First-principles data

compound  symmetry  case  functional  bulk elastic modulus [GPa]  experimental value
BeTe  F-43m  -0.8% biaxial strain in the (001) plane  DFT (PBEsol)  64  unstrained BeTe (F-43m): bulk modulus 66.8 GPa
Si4Ge3C  P-43m  -  DFT (PBEsol)  99  -